First-principles data

Compound, Method, Remark, per-path rate constant for adatom hopping on the terrace at 250 °C [s⁻¹], per-path rate constant for adatom hopping on the terrace at 400 °C [s⁻¹]
isolated Zn adatom at the A step of stepped Re(0001) (square microfacet), transition-state theory on PBEsol with r2SCAN+rVV10's prefactor, "the same calculation in r2SCAN+rVV10 missed its lab check on barriers; only a scale, as the barrier is under 3 kT", 1.7e+11, 2.9e+11